Computed values

Ti4Ni7Ge6 (#229), substitutional zinc on the nickel site (Zn_Ni) (6-fold site), 1-in-14 replacement; r2SCAN meta-GGA; lattice parameter a: 7.704 Å; avg. dopant–NN distance (6 neighbors): 2.486 Å; relative change in volume per atom: 1.591 %
PuRu2 (Fd-3m), Mn substituting for Ru, 1 in 16; DFT (PBEsol); lattice parameter a: 7.379 Å; avg. dopant–NN distance (6 neighbors): 2.485 Å; relative change in volume per atom: -0.777 %
W3Cr2N5 (#187), substitutional titanium on the tungsten site (Ti_W) (site 2 of 2), 1-in-12 replacement; r2SCAN meta-GGA; lattice parameter a: 2.807 Å; lattice parameter c: 13.70 Å; avg. dopant–NN distance (6 neighbors): 2.165 Å; relative change in volume per atom: -0.348 %
Ba2Pd4ZnAs3 (P-4m2), Cu substituting for Pd (site 2 of 3), 1 in 16; r2SCAN meta-GGA; lattice parameter a: 4.519 Å; lattice parameter c: 10.21 Å; avg. dopant–NN distance (4 neighbors): 2.540 Å; relative change in volume per atom: -0.382 %
IrPt (#129), substitutional rhodium on the iridium site (Rh_Ir), 1-in-16 replacement; r2SCAN meta-GGA; lattice parameter a: 2.742 Å; lattice parameter c: 7.848 Å; avg. dopant–NN distance (12 neighbors): 2.720 Å; relative change in volume per atom: -0.120 %
CaGa4O7 (#15); HSE06 hybrid DFT; lattice parameter a: 13.14 Å; unit cell dimension b: 9.140 Å; lattice parameter c: 5.624 Å
hexagonal Ni3N; r2SCAN meta-GGA; lattice parameter a: 4.572 Å; lattice parameter c: 4.242 Å [experiment: a = 4.616, c = 4.298 Å (hexagonal)]
Mg3Y3RhCuZn (P3), La substituting for Y, 1 in 9; r2SCAN meta-GGA; lattice parameter a: 7.602 Å; lattice parameter c: 3.922 Å; avg. dopant–NN distance (11 neighbors): 3.246 Å; relative change in volume per atom: 1.174 %
CaPt3B (#187), substitutional gallium on the boron site (Ga_B), 1-in-6 replacement; r2SCAN meta-GGA; lattice parameter a: 5.465 Å; lattice parameter c: 3.090 Å; avg. dopant–NN distance (6 neighbors): 2.484 Å; relative change in volume per atom: 3.233 %
TiCu5 (F-43m), Mn substituting for Ti, 1 in 4; r2SCAN meta-GGA; lattice parameter a: 6.705 Å; avg. dopant–NN distance (16 neighbors): 2.818 Å; relative change in volume per atom: 0.210 %
Y2Sc3InN6 (Pm); r2SCAN meta-GGA; lattice parameter a: 4.686 Å; unit cell dimension b: 4.688 Å; lattice parameter c: 7.348 Å
MoP (P3m1), Fe substituting for Mo, 1 in 18; r2SCAN meta-GGA; lattice parameter a: 3.229 Å; lattice parameter c: 3.178 Å; avg. dopant–NN distance (6 neighbors): 2.417 Å; relative change in volume per atom: -0.511 %
La8AsTe4S3 (#166); r2SCAN meta-GGA; lattice parameter a: 8.719 Å; lattice parameter c: 22.09 Å
MnCo2InN (#10), substitutional bismuth on the indium site (Bi_In), 1-in-6 replacement; r2SCAN meta-GGA (remark: not the ground state); lattice parameter a: 3.904 Å; unit cell dimension b: 3.901 Å; lattice parameter c: 3.926 Å; avg. dopant–NN distance (12 neighbors): 2.812 Å; relative change in volume per atom: 1.386 %
Zr2CoGa (P21/m); r2SCAN meta-GGA; lattice parameter a: 5.500 Å; unit cell dimension b: 3.830 Å; lattice parameter c: 7.267 Å; theoretical density: 7.202 g/cm3; mean nearest-neighbour distance: 2.581 Å; lattice angle β of the conventional cell: 110.4 deg
RbSeO4F (#2); DFT (PBEsol); lattice parameter a: 5.620 Å; unit cell dimension b: 6.032 Å; lattice parameter c: 7.803 Å; theoretical density: 3.375 g/cm3; mean nearest-neighbour distance: 1.763 Å; average bond length from Rb to its 9 closest atoms: 3.035 Å